Computed values

1. MoPt3 (space group P4/mmm), neutral point defect Pt_Mo, calculated in a cell of 36 atoms: DFT-r2SCAN density of states within about 0.4 eV of the Fermi level 0.793 states/eV per atom
2. rock-salt PuSe: DFT-PBEsol density of states within about 0.4 eV of the Fermi level 3.018 states/eV per atom, spin polarisation near the Fermi level 90.54 %, shear modulus (Hill average) 40.19 GPa, Young's modulus (Hill average) 102.4 GPa, elastic constant C11 209.3 GPa, elastic constant C12 8.80 GPa